DFT results

Formula & Space group & Method & Result \\
\hline
NbClF8 & Pcca & r2SCAN+rVV10 & dNN(Cl–F) 1.60 Å; dNN(Nb–F) 1.86 Å \\
Hf3CoCu2Al3 & P-62m & r²SCAN & dNN(Cu–Al) 2.48 Å; dNN(Co–Al) 2.53 Å; dNN(Hf–Co) 2.61 Å \\
TaNi2B2 & I4/mmm & r²SCAN & NN B–B separation 1.75 Å; dNN(Ni–B) 2.11 Å; dNN(Ta–B) 2.50 Å \\
K3Mg2CdF9 & P-3m1 & r²SCAN & dNN(Mg–F) 1.97 Å; dNN(Cd–F) 2.19 Å; dNN(K–F) 2.87 Å \\